DFT results

| compound | symmetry | system | method | remark | result |
|---|---|---|---|---|---|
| hafnium zirconate (HfZrO4) | No. 7 | Y dopant on a Hf site (YHf), polar orthorhombic phase, Hf and Zr in alternate (001) planes, charge -1, atom: O with 1 Zr at 2.06 Å, 1 Hf at 2.07 Å and 1 Y at 2.16 Å, 2.2 Å from the defect | r2SCAN | - | Bader charge of O (ground state) -1.34 e; change in the Bader charge of O (from the perfect crystal) -0.02 e |
| the gas-phase dissociative ionization e⁻ + ZnCl(NSi2H6) → ZnCl + NSi2H6⁺ (rearranged) + 2 e⁻ | - | - | CCSD(T)//ωB97X-D3(BJ) | not checked against measurements | thermochemical threshold energy at 0 K 9.89 eV |
| silicon (100)-(2×1) surface with one NH2 group and one hydrogen atom per dimer and the groups lined up on one side of the row | - | band of the twist of NH2 bonded to Hf and Si (one mode per cell) at the reacting site after the step N-H* + HfCl4 → N-HfCl3* + HCl, lateral cell size 1.2 nm² | r2SCAN+rVV10 | not checked against measurements; this method's intensities are noisy on Si and Ge, and weak ones by twofold or more; the product may have lower forms | infrared intensity (per cell, field normal to the surface) 0.1 km/mol |
| gallium monoarsenide (GaAs) | No. 216 | As substituting for Ga at the Ga core of an intrinsic (vacancy-type) Frank partial, b = 1/3⟨111⟩, line direction ⟨110⟩, stacking fault on (111), lowest-energy core structure found, one defect per 16.0 Å of dislocation line | HSE06 on r2SCAN geometries | not checked against measurements | most stable charge state (at the core, Fermi level at mid-gap) 0.00 e; most stable charge state (in the bulk, Fermi level at mid-gap) 1 e; transition level above the bulk valence band (+2/0, at the core) 0.31 eV; transition level above the bulk valence band (0/-2, at the core) 0.78 eV; transition level above the bulk valence band (+2/+1, in the bulk) 0.50 eV; transition level above the bulk valence band (+1/0, in the bulk) 0.86 eV |
| the aqueous equilibrium [ZrF3(H2O)5]⁺ + F⁻ ⇌ [ZrF4(H2O)4] + H2O | - | - | PBE0-D3(BJ)/SMD//B3LYP-D4 with 12 explicit outer waters | the same calculation in ωB97M-V/SMD missed its lab check; the method's mean absolute error on like measurements is 2.2 log units | log10 of the binding constant at 25 °C 7.4 |
| monoclinic HfO2 | P21/c | C on O's site next to a vacancy of O, charge +1, spin 1/2, on the O site with 4 Hf at a mean 2.20 Å and the O site with 3 Hf at a mean 2.08 Å, about C1 symmetry, nucleus: Hf with 6 O at 2.05 to 2.23 Å and 1 C at 2.34 Å, 2.34 Å from the atom with the most spin | r2SCAN on HSE06 geometries | this charge is never the stable one | net spin on the atom (in its Voronoi cell) 0.047 electrons |
| interstitial Y in amorphous Ti42C17N41 | - | seeded in the largest open-volume sites and relaxed, site-averaged | PBEsol on r2SCAN geometries | not checked against measurements; a learned potential made the glass | solution energy (against bulk Y) -3.45 eV |
| the coincidence interface of Cu(111) with Ti-terminated TiN(111) | - | matched at 4:3 surface cells, rotated by 30°, TiN strained by -2.4% and -2.4% | RPBE | the same calculation in r2SCAN missed its lab check; an idealized interface | work of adhesion 2.97 J/m² |
| W(CO)6 on O-precovered Ru(0001) (quarter monolayer, hcp hollows, 2×2 periodicity) | - | molecular adsorption, coverage 0.99 nm⁻² | rev-vdW-DF2 | at best metastable, as a reacted form is lower in r2SCAN+rVV10 | shortest bond from adsorbate W to surface Ru 2.83 Å |
| the reaction Mo(acac)3* + O* → Mo(CH3C(O)CC(CH3)O)(acac)2* + OH* on Mo(110) | - | acac: acetylacetonate | harmonic transition-state theory on optB88-vdW//rev-vdW-DF2 | the same calculation in rev-vdW-DF2 missed its lab check on barriers; the barrier may be too low, as DFT didn't follow the whole path | log10 of the forward rate constant in s⁻¹ (200 °C, per site at unit coverages) -5.2; log10 of the forward rate constant in s⁻¹ (300 °C, per site at unit coverages) -2.1; log10 of the forward rate constant in s⁻¹ (400 °C, per site at unit coverages) 0.1; log10 of the backward rate constant in s⁻¹ (300 °C, per site at unit coverages) 4.9 |
| reaction Ta(N(CH3)2)3(NH2)* → Ta(HN(CH3)2)(N(CH3)2)2(NH)* on N-terminated ε-TaN(10-11) | - | - | harmonic transition-state theory on rev-vdW-DF2 | this method missed its lab check on barriers | log10 of the forward rate constant in s⁻¹ (200 °C) -4.2; log10 of the forward rate constant in s⁻¹ (300 °C) -1.0; log10 of the forward rate constant in s⁻¹ (400 °C) 1.3; log10 of the backward rate constant in s⁻¹ (300 °C) -3.9 |
| the gas-phase reaction InCl2(NHiPr) → InHCl2 + HN=CMe2 | - | - | ωB97M-V//PBE0-D3(BJ) | not checked against measurements | activation enthalpy at 298 K (one step) 131.9 kJ/mol; Gibbs energy of activation at 298 K and 1 bar (one step) 136 kJ/mol; Gibbs energy of activation at 500 K and 1 bar (one step) 137 kJ/mol; Gibbs energy of activation at 700 K and 1 bar (one step) 138 kJ/mol |
| β-trisilicon tetranitride | No. 176 | Ge dopant on a Si site (GeSi), neutral defects at 1e20 cm⁻³ | r2SCAN + T-matrix and Boltzmann transport | this method missed its lab check; this method makes the pure crystal's conductivity far too high | mean phonon-defect scattering rate from the force-constant change alone (2 THz) 0.051 ns⁻¹; mean phonon-defect scattering rate from the force-constant change alone (3 THz) 0.75 ns⁻¹; mean phonon-defect scattering rate from the force-constant change alone (4 THz) 1.1 ns⁻¹; mean phonon-defect scattering rate from the force-constant change alone (6 THz) 5.7 ns⁻¹; mean phonon-defect scattering rate from the force-constant change alone (8 THz) 30 ns⁻¹; mean phonon-defect scattering rate from the force-constant change alone (12 THz) 52 ns⁻¹ |
| rhodium monosilicide (RhSi) | No. 62 | (001) face, outer planes as cut: Rh/Rh/Si/Si at depths of 0.0/0.6/1.5/2.3 Å, axes: 5.6 × 3.1 × 6.4 Å | optB88-vdW//rev-vdW-DF2 | not checked against measurements | surface energy (at mid-range chemical potentials) 2.73 J/m² |
| the reaction CHNH2* → CNH2* + H* on Si/Ti-terminated C54-TiSi2(131) (axes a < b < c) | - | - | optB88-vdW//rev-vdW-DF2 | not checked against measurements | reaction energy (each species adsorbed separately) 0.20 eV |
| interstitial hydrogen in amorphous InGaZnO4 quenched at 270 K/ps | - | charge +1, as a hydroxyl whose O is bonded to In at 2.16 Å, In at 2.25 Å, Zn at 2.26 Å, Zn at 2.45 Å, with the next O 2.25 Å from H | r2SCAN | a learned potential made the glass; this method's wavenumbers just missed their lab check | harmonic O-H stretch wavenumber 3678 cm-1; O-H bond length 0.969 Å; Bader charge of H 0.58 e |
| 3C-carborundum | No. 216 | In dopant on a Si site (InSi), charge state -1, free-carrier scattering neglected | r2SCAN + T-matrix and Boltzmann transport | this method missed its lab check on dopants that give free carriers; the defect's scattering is probably a little low; may not be converged in the phonon mesh | threshold defect concentration (lowering the lattice thermal conductivity at 300 K by 10%) 1.8e+18 cm⁻³; threshold defect concentration (lowering the lattice thermal conductivity at 300 K by 50%) 5.9e+19 cm⁻³ |
| SiMe2(NMe2)2 adsorbed on α-quartz SiO2(0001) with 9.7 geminal silanols per nm² | - | molecular adsorption, coverage 0.70 nm⁻² | rev-vdW-DF2//r2SCAN+rVV10 | the same calculation in r2SCAN+rVV10 missed its lab check | adsorption energy (negative if bound) -0.73 eV |
| CHNH2 adsorbate on the Co/Si-terminated CoSi(100) facet | - | - | optB88-vdW//rev-vdW-DF2 | the same calculation in rev-vdW-DF2 missed its lab check | formation energy (against CH4(g), NH3(g) and H2(g)) 0.75 eV |
| monoclinic zirconium oxide | No. 14 | As dopant on a Zr site (AsZr), charge 0, spin 1/2, about C1 symmetry, nucleus: Zr with 7 O at 2.04 to 2.27 Å, 3.68 Å from the atom with the most spin | r2SCAN on HSE06 geometries | this charge is never the stable one; the isotropic part is numerically unsure by about 3 MHz; the isotropic part lacks core polarization; in a test radical the isotropic part was over 25% off the all-electron value | isotropic ⁹¹Zr hyperfine coupling a -6.30 MHz |
| pristine (111) facet of Ir | - | ordered monolayer of the phosphonic acid C8H19O3P (R-PO(OH)2 → RPO3H* + ½ H2, R = octyl), 5.24 molecules/nm², 1 per cell | optB88-vdW on rev-vdW-DF2 geometries | not checked against measurements; a thicker slab probably binds a little more strongly | reaction energy per molecule (from the uncoated surface and the gas, negative if favourable) -2.15 eV |
| HCHO adsorbed on the Al-terminated Al3Ti(110) surface | - | - | r2SCAN+rVV10//rev-vdW-DF2 | the same calculation in rev-vdW-DF2 missed its lab check | adsorption energy (negative if bound) -1.69 eV; formation energy (against CH4(g), H2O(g) and H2(g)) 0.92 eV |
| Sn on Zn's site with added H near the interface of amorphous Al2O3 on amorphous InGaZn4O7 | - | 6.8 Å into the amorphous InGaZn4O7 from interface 1 | HSE06 | one site in one model | net spin moment (charge state +3) 0.00 μB |
| clean TiN(100) surface | - | tricarbonyl(1,3-cyclohexadiene)ruthenium adsorbed on a full inhibitor layer of bis(dimethylamino)dimethylsilane (bound by SiMe2(NMe2)2 → SiC4H12N* + C2H6N*; 1.1 per nm²), surface cell area 1.78 nm², p = 10 Pa | transition-state theory on optB88-vdW//r2SCAN+rVV10 | not checked against measurements; with estimated vibrations | log10 of the equilibrium fractional coverage by the intact molecule, ignoring reactions (250 °C) -7.6 |
| Si dangling bond back-bonded to one Ge, one O and one Si near the interface of HfO2/SiO2 on Si0.75Ge0.25(001) pseudomorphically strained to Si | - | 0.6 Å into the Si0.75Ge0.25 from interface 1, the upper (001) face of Si0.75Ge0.25 against SiO2, total charge 0, reaction: Si-H + H2O → Si-OH + H2 | r2SCAN | one path at one site in one model; not checked against measurements | forward barrier 3.35 eV |
| Be-Hf co-doped wurtzite AlN with 8.33% Be and 8.33% Hf on the cation sites | - | σ = 0, monodomain, single SQS configuration, Al40Be4Hf4N48 | r2SCAN+rVV10 | this method missed its lab check | piezoelectric constant d33 8.3 pm/V; piezoelectric constant d31 -3.3 pm/V; piezoelectric constant d15 -2.4 pm/V; piezoelectric constant d33,f of a clamped film (along c) 5.79 pm/V |
| amorphous Hf2Si2O5N2 | - | reaction Hf-N + H2O → Hf-OH + H-N of one molecule with one Hf-N bond, at one 2.08 Å bond picked as typical, with the attacked Hf bonded to 5 O and 2 N, and the leaving N to 1 Si and 2 Hf at angles of 106° and 122° to the bond | r2SCAN+rVV10 | this method missed its lab check on reaction energies; a learned potential made the glass; other bonds change too; the search is unsure in glasses with a metal; the attacked bond doesn't fully break | free energy of reaction (each gas at 1 bar, 25 °C) 0.76 eV; free energy of reaction (each gas at 1 bar, 400 °C) 1.43 eV; free energy of reaction (each gas at 1 bar, 900 °C) 2.28 eV |
| Al-terminated θ-CuAl2(110) with 4.3 Cl atoms per nm², deposited at random and annealed | - | mean of 2 samples, cut with its top layer 1.35 Å above the next (Al) layer, termination variant 1, 163 Å² surface cell | PBEsol + Boltzmann transport | the same calculation in r2SCAN missed its lab check on pure metals | diffuseness 1 - p of electron scattering (share of drift momentum lost, 0 if specular) 0.697; added resistivity times thickness per surface of a thick film (averaged over current directions) 8.71 μΩ cm nm; added resistivity times thickness per surface of a thick film (current along [001]) 8.49 μΩ cm nm; added resistivity times thickness per surface of a thick film (current along [1-10]) 8.91 μΩ cm nm |
| amorphous 2:1:2 indium-gallium-zinc oxide | - | O atom (bonded to 2 In, 1 Ga and 1 Zn; 3.99 Å from the defect) at interstitial H (charge -1; as H on metal; nearest metals In at 1.8 Å, Zn at 1.8 Å, In at 3.0 Å, Zn at 3.1 Å and Zn at 3.2 Å) | HSE06 on r2SCAN geometries | such values missed their lab check; a learned potential made the glass; usually not the lowest form at this charge | quadrupole coupling C_Q of ¹⁷O -2.26 MHz |
| pristine copper (111) substrate | - | intact adsorbed PMe3, adsorbate coverage of 1.14 per nm² | r2SCAN on r2SCAN+rVV10 geometries | - | work function with the adsorbate 3.48 eV |
| bare, unpassivated (0001) surface of the α polymorph of Al2O3 | - | surface Al atom (bonded to 3 O, and to F of the adsorbate; 0.4 Å above the adsorbate-free surface's top heavy atom; one of 2 alike) beside reacted NF3 (split into NO (with O from the slab, with no bond to the surface) and 3 × F (on Al)), adsorbate coverage of 0.73 per nm² | HSE06 ΔSCF on r2SCAN+rVV10 geometries | its lab check passed, but had no case like this; its calibration, in a metal, may not carry over; other products may be lower | core-level Al 2p3/2 binding energy (from the vacuum level of the adsorbate-free surface, calibrated to one measured line) 78.14 eV |
| Ca-substituted polar orthorhombic ZrO2 with Ca on 3.12% of cation sites and 1.56% of the O sites vacant to compensate it | - | (001) layer strained biaxially by -3%, random alloy modelled by a single Zr31CaO63 SQS, no domain walls, long axis as 1 and polarization direction as 3, fluorite taken as the nonpolar reference | r2SCAN+rVV10 | not checked against measurements; functionals disagree widely | piezoelectric constant e33 -0.54 C/m² |